Simulation summary

r2SCAN meta-GGA predicts that LaMo2Si2C (space group P4/mmm, tetragonal) has a phonon-limited in-plane resistivity ρab at room temperature of 49.71 micro-ohm cm, a ρc (phonon-limited, 300 K) of 55.10 micro-ohm cm, a λep of 0.644 and an electronic mean free path at room temperature of 3.648 nm.
r2SCAN meta-GGA predicts that TiNbNi2Zn2 intermetallic (space group P-3m1, trigonal) has a phonon-limited in-plane resistivity ρab at room temperature of 26.08 micro-ohm cm, a ρc (phonon-limited, 300 K) of 12.34 micro-ohm cm, a λep of 0.300 and an electronic mean free path at room temperature of 7.072 nm.
r2SCAN meta-GGA predicts that LaAu2ZnAl2 intermetallic (space group P-3m1, trigonal) (with the lattice vectors of LaAu2ZnGa2) has a phonon-limited in-plane resistivity ρab at room temperature of 26.24 micro-ohm cm, a ρc (phonon-limited, 300 K) of 84.61 micro-ohm cm, a λep of 0.901 and an electronic mean free path at room temperature of 4.487 nm.
GGA-PBEsol predicts that the zirconium carbide Zr2C (space group P-3m1, trigonal) has a phonon-limited in-plane resistivity ρab at room temperature of 20.35 micro-ohm cm, a ρc (phonon-limited, 300 K) of 45.47 micro-ohm cm, a λep of 0.231 and an electronic mean free path at room temperature of 7.538 nm.
r2SCAN meta-GGA gives ZrZn2Ga intermetallic (space group P4/mmm, tetragonal) a phonon-limited in-plane resistivity ρab at room temperature of 12.01 micro-ohm cm, a ρc (phonon-limited, 300 K) of 15.43 micro-ohm cm, a λep of 0.257 and an electronic mean free path at room temperature of 13.25 nm.
GGA-PBEsol gives the ruthenium cobalt nickel silicide RuCo2NiSi8 (space group P4/mmm, tetragonal) (under biaxial strain of +2% in the (001) plane) a phonon-limited in-plane resistivity ρab at room temperature of 38.85 micro-ohm cm, a ρc (phonon-limited, 300 K) of 45.40 micro-ohm cm, a λep of 1.173 and an electronic mean free path at room temperature of 3.397 nm.
r2SCAN meta-GGA predicts that Pt3Cd2 intermetallic (space group P-3m1, trigonal) has a phonon-limited in-plane resistivity ρab at room temperature of 7.553 micro-ohm cm, a ρc (phonon-limited, 300 K) of 11.58 micro-ohm cm, a λep of 0.300 and an electronic mean free path at room temperature of 11.94 nm.
r2SCAN meta-GGA gives LaPdGe2Si (space group I4mm, tetragonal) a phonon-limited in-plane resistivity ρab at room temperature of 13.52 micro-ohm cm, a ρc (phonon-limited, 300 K) of 42.95 micro-ohm cm, a λep of 0.358 and an electronic mean free path at room temperature of 10.92 nm.